DFT results

the learned potential PET-MAD (on structures that it relaxed and DFT didn't) gives Mg$_{4}$B$_{6}$O$_{13}$ in I$\bar{4}$3m, cubic (ion: Mg, by: vacancy) a MLIP energy barrier for magnesium migration via the vacancy mechanism of 1.87 eV and a MLIP migration energy for three-dimensional vacancy-mediated Mg diffusion of 1.87 eV.